Q: What does DFT-HSE06 give for SrCaZnAs$_{2}$ (1 1 0) (Cmc2$_{1}$, #36) (8.2 Å thin film)?
A: The electron affinity is 1.94 eV.

Task: estimate the DFT-r2SCAN result for K$_{2}$ZrF$_{6}$ (1 1 0) (C2/c, #15) (11.3 Å thin film).
Answer: electron affinity 0.93 eV